Simulation summary

compound & theory & remark & energy of the quintet relative to the triplet [kJ/mol] & triplet → BS singlet spin-state energy ΔE [kJ/mol] \\
\hline
gaseous WF2 & PBE0-D3(BJ) & spin-orbit coupling is treated only roughly; a ground state's spin is unsure & 2.1 & 23.1 \\